DFT results

CrOCl [Pmmn] (at 300 K) was studied in r2SCAN+U+rVV10, where its cubic anharmonic force as a percentage of the harmonic force at classical thermal displacements equals 14, its percentage contribution of four-phonon processes to the scattering of heat-carrying phonons equals 12 and its tunnelling contribution as a percentage of thermal conductivity equals 0.00. sodium iodate [Pnma] (T = 300 K) was studied in r2SCAN, where its frequency at 50% cumulative lattice thermal conductivity for 100 nm grains equals 58 cm-1 and its frequency at 90% cumulative lattice thermal conductivity for 100 nm grains equals 187 cm-1. Ag5 Au1 F4 [Cm] was studied in r2SCAN, where its largest component of the Pockels tensor equals 3.14 pm/V, its largest EO figure of merit n³r equals 58.2 pm/V and its max. EO figure of merit n³r/εr (εr parallel to the field) equals 5.13 pm/V. Ca2Al(SO4)2ClF2·4H2O [I4/m] was studied in r2SCAN (remark: without LO-TO splitting), where its highest Γ-point phonon frequency equals 3499 cm-1.